{"formula": "rock-salt ZnO", "sg": "Fm-3m", "case": "(110) surface, 10.6 Å film", "xc": "PBEsol", "work function Φ [eV]": 5.12, "experiment": "ZnO (wurtzite, P63mc): work function = 4.5 eV (nominal, varies with doping and surface)"}
{"formula": "Al3PAs2", "sg": "I-4m2", "case": "neutral P vacancy, 30-atom cell, from the pure elements", "xc": "MS2", "remark": "doubtful: it includes the strain energy of another functional's geometry", "E_f [eV]": 4.88}
{"formula": "Y2Sc2AlN5", "sg": "R3m, #160", "case": "hafnium-for-yttrium substitution (site 1 of 2), 1/6 substitution", "xc": "PBEsol", "remark": "doubtful", "substitutional energy [eV]": -1.10}
{"formula": "ZnTi4As4Se(001) surface", "sg": "I4/mmm, #139", "case": "10.1-Å-thick slab", "xc": "SevenNet-l3i5 (machine-learned potential)", "surface energy per unit area [J m⁻²]": 0.39}
{"formula": "Ru3RhAl4", "sg": "Im-3m", "case": "neutral Al vacancy, 32-atom cell, from the pure elements", "xc": "PBEsol", "remark": "doubtful", "E_f [eV]": 4.51}
{"formula": "BaPb3", "sg": "Pm-3m, #221", "xc": "r²SCAN", "average DOS within approximately ±0.4 eV of the Fermi level [states/eV per atom]": 0.435}
{"formula": "hexagonal GaTe", "case": "two-dimensional structure, 2L", "xc": "LDA", "conduction band minimum below the vacuum level [eV]": 4.23}
{"formula": "ordered Pb3Sn2Se0.5S1.5Te3", "sg": "C2, #5", "xc": "LDA", "volume per atom [Å³/atom]": 28.7}
{"formula": "In2AlPAs2", "sg": "P3m1, #156", "xc": "PBE", "remark": "without LO-TO splitting", "highest-frequency Γ mode without LO–TO splitting [cm^-1]": 350}
{"formula": "Sc4AlInN6", "sg": "Cm, #8", "xc": "PBEsol", "mean bond length at the In site for 6-fold coordination [Å]": 2.289, "mean bond length at the Al site for 6-fold coordination [Å]": 2.148}
{"formula": "PtAs(11-20) surface", "sg": "P6_3/mmc, #194", "case": "5.8-Å-thick slab", "xc": "PBEsol", "work function Φ [eV]": 5.11}
{"formula": "InAl2As3", "sg": "P3m1", "case": "(11-20) surface, 8.2 Å film", "xc": "HSE06@PBE", "conduction band minimum below the vacuum level [eV]": 3.84}
{"formula": "ordered TiPtGe0.5Si0.5", "sg": "P-4m2, #115", "case": "phosphorus-for-germanium substitution, 1/4 substitution", "xc": "vdW-DF", "remark": "doubtful: it includes the strain energy of another functional's geometry", "substitutional energy [eV]": 0.60}
{"formula": "K2PtF6", "sg": "P-3m1, #164", "xc": "HSE03", "computed max. energy gap near EF [eV]": 4.367, "computed HOMO-LUMO gap [eV]": 4.367}
{"formula": "monoclinic ZrO2(010) surface", "sg": "P2_1/c, #14", "case": "5.2-Å-thick slab", "xc": "LDA", "ionization potential (IP) [eV]": 4.16}
{"formula": "β-Y2Si2O7", "sg": "C2/m", "case": "(110) surface, 5.4 Å film", "xc": "PBEsol", "surface energy per unit area [J m⁻²]": 1.14}